formula, case, theory, remark, result
"thermal ALD of ZrAl3 on Al-terminated D023-ZrAl3(110) from ZrF4, then Al(CH3)2Cl, then H2", "doses: 10 Pa for 2 s then 100 Pa for 10 s then 100 Pa for 10 s, with 5 s purges", a mean-field microkinetic model on RPBE//rev-vdW-DF2 (worse than guessing on published processes), "this model missed its lab check; saturation is unsure, as dense layers rebuild the surface; the cycles deposit an excess of the co-reactant's metal, with solid C favoured; the co-reactant alone keeps depositing its own metal; not yet steady", net Al atom uptake per ALD cycle at 300 °C 2.7 atoms/nm²; net Zr atom uptake per ALD cycle at 300 °C 0.00 atoms/nm²
"Ni₂Al₃ by thermal atomic layer deposition, Ni(CH2CHCH2)Cp, Al(CH₃)₃, H₂ (ABC sequence), on Al-terminated Ni₂Al₃(101̄1)", "doses: 10 Pa for 2 s then 100 Pa for 10 s then 100 Pa for 10 s, with 5 s purges", a mean-field microkinetic model on rev-vdW-DF2 (worse than guessing on published processes), "this model missed its lab check; growth from the precursor alone may be false; the model has no sink for the precursor's carbon, so any that stays limits growth; the cycles deposit an excess of the co-reactant's metal, with solid C favoured; the co-reactant alone keeps depositing its own metal", net Al atom uptake per ALD cycle at 400 °C 3.8 atoms/nm²; net Ni atom uptake per ALD cycle at 400 °C 0.00 atoms/nm²
[RhCl(PF₃)₂]2/AlI₃/H₂ thermal ALD process for RhAl on Al/Rh-terminated RhAl(110), "doses: 10 Pa for 2 s then 100 Pa for 10 s then 100 Pa for 10 s, with 5 s purges", a mean-field microkinetic model on r2SCAN+rVV10//rev-vdW-DF2 (worse than guessing on published processes), "this model missed its lab check; growth from the precursor alone may be false; self-limited growth, off the film's composition", net Al atom uptake per ALD cycle at 200 °C 1.9 atoms/nm²
"thermal ALD of CuAl on Al/Cu-terminated η2-CuAl(001) (axes b < c < a) from Cu(hfac)(vtms), then AlH3(N(CH3)3)", "doses: 10 Pa for 2 s then 100 Pa for 10 s, with 5 s purges, hfac: hexafluoroacetylacetonate, vtms: vinyltrimethylsilane, SiC5H12", a mean-field microkinetic model on RPBE//rev-vdW-DF2 (worse than guessing on published processes), "this model missed its lab check; the precursor already loosens a ligand as it lands; the model has no sink for the precursor's carbon, so any that stays limits growth; some by-products' volatility is assumed; saturation is unsure, as dense layers rebuild the surface; the cycles deposit an excess of the co-reactant's metal, off the film's composition, with solid Al2O3 favoured; the co-reactant alone keeps depositing its own metal", net Al atom uptake per ALD cycle at 300 °C 1.7e+06 atoms/nm²; net Cu atom uptake per ALD cycle at 300 °C 0.18 atoms/nm²
"CoAl thermal ALD on Al/Co-terminated CoAl(110) using sequential pulses of Co(acac)3, Al(CH₃)₃ and H₂", "doses: 10 Pa for 2 s then 100 Pa for 10 s then 100 Pa for 10 s, with 5 s purges, acac: acetylacetonate", a mean-field microkinetic model on r2SCAN+rVV10//rev-vdW-DF2 (worse than guessing on published processes), "this model missed its lab check; the model has no sink for the precursor's carbon, so any that stays limits growth; the slab's lower magnetic state isn't used; no growth of CoAl, with solid Al2O3 favoured; that may be false, as this functional puts deposition too far uphill; not yet steady", net Al atom uptake per ALD cycle at 200 °C 0.074 atoms/nm²